RhH(CO)3 + HI → RhH2I(CO)3 (gas phase, oxidative addition) by transition-state theory with Eckart tunneling on CCSD(T)//ωB97X-D3(BJ) (remark: the same calculation in ωB97M-V missed its lab check on rates; part of the path wasn't followed, so the barrier may be higher; overstated, as the saddle lies below the reactants; may be far slower at low pressure; its basis overbinds saddles with such heavy atoms, so the barrier is probably too low) -> log10(k_∞/cm³ molecule⁻¹ s⁻¹) at 100 °C -10.7, log10(k_∞/cm³ molecule⁻¹ s⁻¹) at 200 °C -11.2, log10(k_∞/cm³ molecule⁻¹ s⁻¹) at 300 °C -11.5, log10(k_∞/cm³ molecule⁻¹ s⁻¹) at 400 °C -11.7
gas-phase protolysis Ni(CH2CHCH2)Cp + HI → Ni(CH2CHCH2)I + CpH by transition-state theory with Eckart tunneling on r2SCAN-D4//ωB97X-D3(BJ) (remark: the same calculation in ωB97M-V missed its lab check on rates) -> log10(k_∞/cm³ molecule⁻¹ s⁻¹) at 100 °C -16.2, log10(k_∞/cm³ molecule⁻¹ s⁻¹) at 200 °C -15.6, log10(k_∞/cm³ molecule⁻¹ s⁻¹) at 300 °C -15.3, log10(k_∞/cm³ molecule⁻¹ s⁻¹) at 400 °C -15.0
gas-phase conversion of Nb(CH3O)5 to Nb(CH3O)4(SiH3) via silylation by Si2H6 with release of SiH3OCH3 by transition-state theory with Eckart tunneling on r2SCAN-D4//ωB97X-D3(BJ) (remark: not checked against measurements) -> log10(k_∞/cm³ molecule⁻¹ s⁻¹) at 100 °C -26.9, log10(k_∞/cm³ molecule⁻¹ s⁻¹) at 200 °C -24.5, log10(k_∞/cm³ molecule⁻¹ s⁻¹) at 300 °C -23.0, log10(k_∞/cm³ molecule⁻¹ s⁻¹) at 400 °C -21.8
gas-phase ligand exchange MoO2(acac)2 + Si2H6 → MoH(O)2(acac) + CH3C(O)CHC(CH3)OSiH2SiH3, acac: acetylacetonate by transition-state theory with Eckart tunneling on ωB97M-V//ωB97X-D3(BJ) (remark: not checked against measurements; part of the path wasn't followed, so the barrier may be higher) -> log10(k_∞/cm³ molecule⁻¹ s⁻¹) at 100 °C -33.7, log10(k_∞/cm³ molecule⁻¹ s⁻¹) at 200 °C -29.8, log10(k_∞/cm³ molecule⁻¹ s⁻¹) at 300 °C -27.2, log10(k_∞/cm³ molecule⁻¹ s⁻¹) at 400 °C -25.4
the gas-phase abstraction Cu(acac)2 + H → Cu(CH3C(O)CHC(CH2)O)(acac) + H2, acac: acetylacetonate by transition-state theory with Eckart tunneling on PBE0-D3(BJ)//ωB97X-D3(BJ) (remark: not checked against measurements) -> log10(k_∞/cm³ molecule⁻¹ s⁻¹) at 100 °C -12.4, log10(k_∞/cm³ molecule⁻¹ s⁻¹) at 200 °C -12.0, log10(k_∞/cm³ molecule⁻¹ s⁻¹) at 300 °C -11.7, log10(k_∞/cm³ molecule⁻¹ s⁻¹) at 400 °C -11.4
RhCl3 + H2 → RhH2Cl3 (gas phase, oxidative addition) by transition-state theory with Eckart tunneling on CCSD(T)//ωB97X-D3(BJ) (remark: the same calculation in ωB97M-V missed its lab check on rates; a ground state's spin is unsure; one step's saddle wasn't found in DFT; a far lower saddle may exist; may be far slower at low pressure; another path may be far faster; its basis overbinds saddles with such heavy atoms, so the barrier is probably too low) -> log10(k_∞/cm³ molecule⁻¹ s⁻¹) at 100 °C -12.2, log10(k_∞/cm³ molecule⁻¹ s⁻¹) at 200 °C -12.0, log10(k_∞/cm³ molecule⁻¹ s⁻¹) at 300 °C -12.0, log10(k_∞/cm³ molecule⁻¹ s⁻¹) at 400 °C -11.9
gas-phase reaction MoO2Br2 + SiH3NHSiH3 → MoO(N(SiH3)2)(OH)Br2, second reactant: a molecular model of an imide bridge; surface modeled: silicon nitride by transition-state theory with Eckart tunneling on PW6B95-D3(BJ)//ωB97X-D3(BJ) (remark: not checked against measurements) -> log10(k_∞/cm³ molecule⁻¹ s⁻¹) at 100 °C -29.1, log10(k_∞/cm³ molecule⁻¹ s⁻¹) at 200 °C -26.4, log10(k_∞/cm³ molecule⁻¹ s⁻¹) at 300 °C -24.5, log10(k_∞/cm³ molecule⁻¹ s⁻¹) at 400 °C -23.2
gas-phase ligand exchange Cu(iPr-amd) + BH3 → CuH + BH2N(C(CH3)(NCH(CH3)2))(CH(CH3)2), iPr-amd: N,N'-diisopropylacetamidinate by transition-state theory with Eckart tunneling on ωB97M-V//ωB97X-D3(BJ) (remark: not checked against measurements; in ωB97M-V at 300 °C it's limited by collisions, so only an upper bound; overstated, as the saddle lies below the reactants; the pair may be trapped as a complex) -> log10(k_∞/cm³ molecule⁻¹ s⁻¹) at 100 °C -9.2, log10(k_∞/cm³ molecule⁻¹ s⁻¹) at 200 °C -9.2, log10(k_∞/cm³ molecule⁻¹ s⁻¹) at 300 °C -9.1, log10(k_∞/cm³ molecule⁻¹ s⁻¹) at 400 °C -9.1